Computed values

When Si2Cl6 adsorbed on hydroxylated α-Al2O3(0001), with 15.3 bridging OH per nm² (coverage 0.73 per nm², intact) is calculated with r2SCAN+rVV10 (remark: partly dissociated, with a bond stretched by over 18%; a bond of the surface opens), the closest bonding distance of adsorbate Si to surface O is 1.61 Å, the d_min(H···Cl) for O-H···Cl hydrogen bonds donated by the surface is 1.98 Å, the largest change in silicon-chlorine bond length on adsorption is 0.420 Å and the maximum adsorption-induced Si–Si bond length change is 0.033 Å.